Calculations on rutile GeO2 (P42/mnm) with F on 1.04% of the O sites (7.5×10²⁰ cm⁻³) (periodic array of neutral dopants, at the undoped r2SCAN lattice, no spin-orbit coupling) with LAK on r²SCAN geometries (remark: the same calculation in HSE06 missed its lab check) yield a theoretical doping-induced band gap change between the host-like band edges of -0.044 eV.